First-principles data

r²SCAN+rVV10 with HSE06 band edges gives R-3m KDyS2(0001) with a R-3 CrGeTe3(0001) overlayer (remark: 4f levels left out; this method missed its lab check) a VBO (CrGeTe3 − KDyS2) of -0.17 eV. r²SCAN+rVV10 with HSE06 band edges predicts that Fm-3m PbSe(100) on P-4m2 InGaAs2(100) [zincblende (110)] (remark: this method missed its lab check) has a VBO (PbSe − InGaAs2) of 0.06 eV and a CBO (PbSe − InGaAs2) of -0.35 eV. r²SCAN+rVV10 with HSE06 band edges gives I4mm Pb2ZrTiO6(110) [perovskite (100)] on Fd-3m Ge(100) a VBO (Pb2ZrTiO6 − Ge) of -2.80 eV and a CBO (Pb2ZrTiO6 − Ge) of -0.36 eV. r²SCAN+rVV10 with HSE06 band edges predicts that Pbam Bi2Al4O9(010) with an I4mm BaSrTi2O6(100) [perovskite (110)] overlayer has a VBO (BaSrTi2O6 − Bi2Al4O9) of -0.96 eV and a CBO (BaSrTi2O6 − Bi2Al4O9) of -1.46 eV. r²SCAN+rVV10 with HSE06 band edges predicts that Fm-3m RbI(100) on R-3m Bi2Te3(0001) has a VBO (RbI − Bi2Te3) of -0.87 eV and a CBO (RbI − Bi2Te3) of 3.66 eV. r²SCAN+rVV10 with HSE06 band edges gives R-3m GeSb2Te4(0001) on R3m GeTe(11-20) (remark: this method missed its lab check) a VBO (GeSb2Te4 − GeTe) of 0.02 eV and a CBO (GeSb2Te4 − GeTe) of -0.46 eV. r²SCAN+rVV10 with HSE06 band edges predicts that Pnma BiCuS2(001) with a Fd-3m Si(100) overlayer (remark: this method missed its lab check) has a VBO (Si − BiCuS2) of 0.19 eV and a CBO (Si − BiCuS2) of 0.22 eV. r²SCAN+rVV10 with HSE06 band edges gives R-3m Bi2Te3(0001) with an Amm2 BaTiO3(010) overlayer a VBO (BaTiO3 − Bi2Te3) of -2.04 eV and a CBO (BaTiO3 − Bi2Te3) of 1.39 eV. r²SCAN+rVV10 gives I-42d ZnSnP2(100) with a P-4m2 Ga2AsP(001) [zincblende (100)] overlayer, fit 4 (remark: not checked against measurements) a VBO (Ga2AsP − ZnSnP2) of 0.05 eV and a CBO (Ga2AsP − ZnSnP2) of 0.15 eV. r²SCAN+rVV10 with HSE06 band edges gives Imma Zn2SnO4(011) [spinel (111)] with a C2/m Al2O3(100) overlayer a VBO (Al2O3 − Zn2SnO4) of -0.22 eV and a CBO (Al2O3 − Zn2SnO4) of 3.60 eV. r²SCAN+rVV10 with HSE06 band edges predicts that Pnma Cd2GeAs4(100) with a Pnnm Bi2O2S(110) overlayer has a VBO (Bi2O2S − Cd2GeAs4) of -0.90 eV and a CBO (Bi2O2S − Cd2GeAs4) of -0.40 eV. r²SCAN+rVV10 with HSE06 band edges predicts that R-3 ZnSnF6(01-12) with a Pbca ZnAs(010) overlayer has a VBO (ZnAs − ZnSnF6) of 6.29 eV and a CBO (ZnAs − ZnSnF6) of 0.88 eV. r²SCAN+rVV10 with HSE06 band edges gives Fm-3m AgCl(110) with a P2/c YTaO4(001) overlayer a VBO (YTaO4 − AgCl) of -1.94 eV and a CBO (YTaO4 − AgCl) of 1.33 eV. HSE06 predicts that F-43m CuI(100) with an I-42d ZnSnAs2(100) overlayer, fit 2 (remark: not checked against measurements) has a VBO (ZnSnAs2 − CuI) of -0.38 eV. r²SCAN+rVV10 with HSE06 band edges predicts that Fm-3m PbTe(111) with a R-3m TlBiS2(0001) overlayer (remark: this method missed its lab check) has a VBO (TlBiS2 − PbTe) of -0.12 eV and a CBO (TlBiS2 − PbTe) of -0.08 eV. r²SCAN+rVV10 with HSE06 band edges predicts that Pa-3 PtAs2(100) on Pm-3m Mg3NF3(100) has a VBO (PtAs2 − Mg3NF3) of 2.75 eV and a CBO (PtAs2 − Mg3NF3) of -2.09 eV. r²SCAN+rVV10 with HSE06 band edges gives Fd-3m C(110) with a P21/m V2O5(001) overlayer (remark: this method missed its lab check) a VBO (V2O5 − C) of -1.20 eV and a CBO (V2O5 − C) of -3.68 eV. r²SCAN+rVV10 with HSE06 band edges predicts that Fd-3m MgAl2O4(110) with an I4mm BaSrTi2O6(100) [perovskite (110)] overlayer has a VBO (BaSrTi2O6 − MgAl2O4) of 0.66 eV and a CBO (BaSrTi2O6 − MgAl2O4) of -3.31 eV. r²SCAN+rVV10 with HSE06 band edges predicts that F-43m TiCoSb(110) with a R-3m TlBiS2(10-14) overlayer (remark: this method missed its lab check) has a VBO (TlBiS2 − TiCoSb) of 0.04 eV and a CBO (TlBiS2 − TiCoSb) of -1.13 eV. r²SCAN+rVV10 with HSE06 band edges predicts that P-4m2 InGaP2(001) [zincblende (100)] with an I4mm Pb2ZrTiO6(110) [perovskite (100)] overlayer has a VBO (Pb2ZrTiO6 − InGaP2) of -1.84 eV and a CBO (Pb2ZrTiO6 − InGaP2) of -0.51 eV. r²SCAN+rVV10 with HSE06 band edges predicts that R-3m Bi2Te3(0001) on Fd-3m Si(111) has a VBO (Bi2Te3 − Si) of 0.11 eV and a CBO (Bi2Te3 − Si) of -0.92 eV. r²SCAN+rVV10 predicts that I-42d AgInSe2(101) with an I-42d ZnSnAs2(101) overlayer, fit 2 (remark: this method missed its lab check) has a VBO (ZnSnAs2 − AgInSe2) of 0.28 eV and a CBO (ZnSnAs2 − AgInSe2) of 0.21 eV. r²SCAN+rVV10 with HSE06 band edges gives P63/mmc BN(0001) with an I-42d SiO2(101) overlayer a VBO (SiO2 − BN) of -3.41 eV and a CBO (SiO2 − BN) of -1.08 eV. r²SCAN+rVV10 with HSE06 band edges gives Pnma Cd2GeAs4(100) with a P-3m1 Ge2Sb2Te5(0001) overlayer a VBO (Ge2Sb2Te5 − Cd2GeAs4) of -0.14 eV and a CBO (Ge2Sb2Te5 − Cd2GeAs4) of -0.57 eV. r²SCAN+rVV10 with HSE06 band edges predicts that Pnnm FeP2(010) on Pnma Cd2GeAs4(100) has a VBO (FeP2 − Cd2GeAs4) of -1.00 eV and a CBO (FeP2 − Cd2GeAs4) of -0.20 eV. r²SCAN+rVV10 with HSE06 band edges gives R-3m Bi2GeTe4(0001) on P-3m1 Ag2BaS2(0001) (remark: this method missed its lab check) a VBO (Bi2GeTe4 − Ag2BaS2) of -0.04 eV and a CBO (Bi2GeTe4 − Ag2BaS2) of -1.92 eV. r²SCAN+rVV10 with HSE06 band edges predicts that R-3m Bi2Te3(0001) with a P-421m BaTe3(100) overlayer has a VBO (BaTe3 − Bi2Te3) of -0.25 eV and a CBO (BaTe3 − Bi2Te3) of 1.04 eV. r²SCAN+rVV10 with dielectric-dependent hybrid r²SCAN band edges gives F-43m GaN(111)A on F-43m SiC(111)B, fit 3 (remark: not checked against measurements) a VBO (GaN − SiC) of -0.36 eV and a CBO (GaN − SiC) of 0.54 eV. In the lab, the interface of GaN with SiC shows a valence band offset of 0.48 eV (in size, (0001) face, type II, capacitance-voltage). In the lab, the interface of SiC with GaN shows a conduction band offset of 0.62 eV (in size, on 6H-SiC, type-II). r²SCAN+rVV10 with HSE06 band edges gives R-3 ZnPtF6(01-12) with a P3221 SiO2(10-10) overlayer a VBO (SiO2 − ZnPtF6) of -0.14 eV and a CBO (SiO2 − ZnPtF6) of 3.45 eV. HSE06 predicts that I-42d ZnGeAs2(100) on I-42d ZnSnAs2(100), fit 3 (remark: not checked against measurements) has a VBO (ZnGeAs2 − ZnSnAs2) of -0.05 eV and a CBO (ZnGeAs2 − ZnSnAs2) of 0.34 eV. r²SCAN+rVV10 with dielectric-dependent hybrid r²SCAN band edges gives I-42d MgGeP2(101) with an I-42d AgGaSe2(101) overlayer, fit 2 (remark: this method missed its lab check) a VBO (AgGaSe2 − MgGeP2) of 0.14 eV. r²SCAN+rVV10 gives P-4m2 Si3Ge(110) [diamond structure (100)] with an I-42d ZnGeAs2(100) overlayer, fit 3 (remark: not checked against measurements) a VBO (ZnGeAs2 − Si3Ge) of 0.30 eV and a CBO (ZnGeAs2 − Si3Ge) of 0.44 eV.